MgZnO2 (space group R-3m), (10-10) surface, 5.2 Å film by DFT (PBEsol) → electron affinity 3.4 eV
ordered GaP0.75As0.25 (space group No. 156), Se-for-As substitution, 1 in 4 by DFT (PBE) → lattice constant a 3.946 Å, lattice constant c 12.92 Å, mean distance from the doped site to its 4 nearest neighbours 2.570 Å, change in volume per atom 1.092 %
CdSbS2Cl (space group No. 62), (001) slab, 19.2 Å film by hybrid DFT (HSE06) → calculated smallest direct gap 1.656 eV
VTaTi2Ge4Si4 (space group No. 21) by DFT (r2SCAN) → mean distance from V to its 10 nearest neighbours 2.688 Å
Ag3NbTe3S (space group R3m) by DFT (PBEsol) → bulk modulus 27 GPa
ordered In0.5GaAl0.5O3 (space group No. 146), neutral Ga vacancy (site 2 of 2), 40-atom cell by DFT (PBE) → mean outward shift of the defect site's first shell of neighbours 0.243 Å, largest shift of a host atom 0.411 Å
4H-tin(IV) sulfide (space group No. 186), free-standing 2D crystal, 4 layers by PBE+D3(BJ) (remark: doubtful) → electron affinity 5.3 eV [experimental value: SnS2 (P-3m1): electron affinity 4.16 eV (single crystal, 300 K, slight surface contamination, possible band bending, XPS and IPES)]
ordered Ta0.4Nb0.6N (space group No. 187) by AM05 → density of states within about 0.4 eV of the Fermi level 0.101 states/eV per atom